According to r²SCAN on r²SCAN+rVV10 geometries, a Cl atom (bonded to Zr, and to Hf of the surface) of intact adsorbed ZrCl4 on fluorinated monoclinic HfO2(-111), with 18.3 F per nm² (coverage 0.76 per nm²) (remark: the surface is metastable, as it has a lower form; partly dissociated, with a bond stretched by over 18%) has a Q_Bader of Cl (ground state) of -0.63 e, a final-state Bader charge of Cl, including the core-hole charge of 0.06 e and an adsorbate's uptake of Bader electrons in response to core ionisation (overstates the charge transfer) of 0.22.

At the r²SCAN on r²SCAN+rVV10 geometries level, a Cl atom (in ClGa; bonded to Ga) of reacted GaCl3 (split into ClGa (on Rh) and 2 × Cl (on Rh)) on bare Rh(111) slab (areal coverage of 1.01 per square nanometer) (remark: other products may be lower) shows a Q_Bader of Cl (ground state) of -0.54 e.